{"formula": "VNiGa", "sg": "#194", "case": "(11-20) slab, 4.1 Å film", "xc": "r2SCAN", "DOS near EF (about ±0.2 eV) [states/eV per atom]": 1.126}
{"formula": "Au5Sn4", "sg": "#87", "case": "(0 0 1) slab, 4.1 Å film", "xc": "PBEsol", "DOS near EF (about ±0.2 eV) [states/eV per atom]": 0.468}
{"formula": "Ba2Pt2Al", "sg": "#166", "case": "(10-10) slab, 3.8 Å film", "xc": "HSE06", "remark": "doubtful: the cells may differ in a second way, such as a distortion that only some of them made, so their differences needn't come from the stated change", "DOS near EF (about ±0.2 eV) [states/eV per atom]": 0.425}
{"formula": "Au2In3", "case": "slab cut parallel to the (0001) plane, about 13 Å thick, with Pd for the outermost In", "xc": "PBEsol", "DOS near EF (about ±0.2 eV) [states/eV per atom]": 0.355}
{"formula": "Ti2MoCu", "sg": "#225", "case": "(1 1 0) slab, 8.7 Å film", "xc": "r2SCAN", "DOS near EF (about ±0.2 eV) [states/eV per atom]": 0.930}
{"formula": "Hf4ZrCu", "sg": "#123", "xc": "PBEsol", "DOS near EF (about ±0.2 eV) [states/eV per atom]": 1.034}
{"formula": "ScAl2", "sg": "#194", "case": "(10-10) slab, 4.6 Å film", "xc": "optB88-vdW", "DOS near EF (about ±0.2 eV) [states/eV per atom]": 0.590}
{"formula": "YScMn2CSi2", "sg": "#8", "case": "(0 1 0) slab, 9.2 Å film", "xc": "PBEsol", "DOS near EF (about ±0.2 eV) [states/eV per atom]": 0.653, "spin polarization near the Fermi level [%]": 3.80}